4H-SiC (space group P6₃mc, #186), Sc-O pair (Sc_Si–Oᵢ), 4H, +1 charge state, spin-1, quasi-cubic (k) Si site, C1 point symmetry by r2SCAN on HSE06 geometries (remark: the ground state is unsure) => total carbon spin population 1.68 electrons, total oxygen spin population 0.09 electrons, total scandium spin population 0.15 electrons, total silicon spin population 0.07 electrons